{"compound": "a free-standing (001) film of 5 cation layers cut from tetragonal (P42/nmc) ZrO2", "system": "indexed on a 3.6 × 3.6 × 5.2 Å cell, bare", "method": "LDA on r²SCAN+rVV10 geometries", "remark": "not checked against measurements", "γ_surf (mean of both faces) [J m-2]": 1.66, "E − E(bulk monoclinic P21/c) [meV per cation]": 590.0, "ΔE_bulk of the parent phase relative to the m-phase (P21/c) [meV per cation]": 54.7, "absolute value of the vacuum-level discontinuity across the film [eV]": 0.01}